DFT results

| Compound | Symmetry | Case | expt. | Theory | Remark | Result |
|---|---|---|---|---|---|---|
| LuIr2Ge | I4_1/amd, no. 141 | - | - | PBE | - | crystal density 14.11 g/cm^3; formation energy ΔE_cp relative to the most competing phases 92 meV per atom; cohesive energy per atom 6.34 eV/atom; total DOS at the Fermi energy 0.48 per eV per atom |
| Al3CrO6 | R3, no. 146 | - | - | r2SCAN+U | - | average volume per atom 8.8 A^3/atom |
| NbFe3Al6 | P4mm, no. 99 | - | - | r2SCAN | - | net magnetic moment μ 0.00 Bohr magnetons per atom |
| CoRuI5 | C2/m, no. 12 | - | - | r2SCAN+U+rVV10 | the magnetic order is undecided | site magnetic moment (max.) 2.60 μB; μ_0M_s 0.10 T; magnitude of the spin polarization at the Fermi level 100 %; energy of the lowest non-ferromagnetic order relative to the ferromagnetic state 3 meV per magnetic atom |
| Fe3NiSb4 | P6_3/mmc, no. 194 | - | - | r2SCAN | - | site magnetic moment (max.) 2.48 μB; μ_0M_s 0.16 T; magnitude of the spin polarization at the Fermi level 6 %; energy of the lowest non-ferromagnetic order relative to the ferromagnetic state -87 meV per magnetic atom |
| wulfenite (lead molybdate) | I4_1/a, no. 88 | - | density = 6.816 g/cm³ (wulfenite (scheelite type), 298 K, X-ray density, X-ray diffraction) | r2SCANh | - | theoretical direct band gap 3.87 eV; crystal density 6.82 g/cm^3; formation energy ΔE_cp relative to the most competing phases -86 meV per atom |
| U2OsC2 | I4/mmm, no. 139 | - | - | r2SCAN | - | negative of the reaction energy with ice 2.88 eV per molecule |
| Rb3K2I5 | C2/m | - | - | r2SCAN+rVV10 | - | net magnetic moment μ 0.00 Bohr magnetons per atom |
| YTa3Ir2B4 | Pmmm, no. 47 | - | - | PBE | - | average volume per atom 12.9 A^3/atom |
| Pb2MnF6 | C2/m, no. 12 | - | - | r2SCAN+U | - | net magnetic moment μ 0.00 Bohr magnetons per atom |
| Sr2MnInO5 | Ima2, no. 46 | - | - | r2SCAN+U | - | crystal density 5.25 g/cm^3; formation energy ΔE_cp relative to the most competing phases 104 meV per atom |
| lithium zinc silicate | Pc, no. 7 | - | - | HSE06 | - | theoretical direct band gap 6.07 eV |
| TaNb2Os4Ir | P2/m, no. 10 | - | - | r2SCAN | - | net magnetic moment μ 0.00 Bohr magnetons per atom |
| Ba3Hf3O6(BO3)2 | P-62m, no. 189 | - | - | r2SCAN | - | theoretical band-gap energy 4.28 eV |
| Li3PrBi2 | P-3m1, no. 164 | - | - | PBE | - | enthalpy of formation -0.71 eV/atom |
| MoCrB4 | R-3m, no. 166 | without spin polarization | - | r2SCAN | - | enthalpy of formation -0.33 eV/atom |